First-principles data

Compound & Case & Method & Result \\
\hline
rock salt ZnO with Sc on 12.5% of the cation sites and compensating vacancies on 6.25% of the cation sites & stress-free, one quasi-random Zn39Sc6O48 cell & r2SCAN+rVV10 & mean Bader charge on Sc atoms 2.07 e; mean Bader charge on Zn atoms 1.33 e; mean Bader charge on O atoms -1.34 e \\
antipolar Pbca-HfO₂ with 6.25% of the host cations replaced by scandium and 1.56% of the oxygen sites left vacant to compensate & +1% biaxial strain relative to the polar phase's (111) plane, lowest-energy orientation for this phase, one Hf₃₀Sc₂O₆₃ SQS cell & r2SCAN+rVV10 & mean Bader charge on Sc atoms 2.12 e; mean Bader charge on Hf atoms 2.73 e; mean Bader charge on O atoms -1.37 e \\